MS1 run on tetragonal Sc2TaNbPd12 (space group I4/mmm, tetragonal) (remark: doubtful: it includes the strain energy of another functional's geometry) finished: ΔH_mix relative to ScNbPd6 (P4/mmm) and ScTaPd6 (P4/mmm) = -0.739 meV/atom